We ran PET-OMat-S (machine-learned potential) on Y2Sn3 (Cmcm, #63) (remark: without LO-TO splitting) and found that its top optical phonon is 185 cm⁻¹. We ran PET-OMat-S (machine-learned potential) on Mg7S5Se2 (R-3m, #166) (remark: without LO-TO splitting) and found that its top optical phonon is 363 cm⁻¹. When Nb6MnTl (Pm-3, #200) is calculated with HSE06, the energy of formation is 0.31 eV per atom. We ran LDA on Sc3SnO (Pm-3m) and found that its calculated band gap is 0.00 eV. When Li2MgC2O6 (R-3, #148) is calculated with r2SCAN, the calculated smallest direct gap is 5.925 eV. When MgCdY6Zn4 (P4/mmm, #123) is calculated with MACE-MPA-0 (machine-learned potential), the bulk modulus is 52 GPa. We ran SevenNet-l3i5 (machine-learned potential) on Co2FeNiS6 (R3, #146) (-0.75% uniaxial strain along [0001]) and found that its energy relative to the unstrained cell is 0.092 meV/atom and its uniaxial stress, positive in tension is -0.267 GPa. We ran SevenNet-l3i5 (machine-learned potential) on UMo4C4 (I4/m, #87) (remark: without LO-TO splitting) and found that its top optical phonon is 630 cm⁻¹.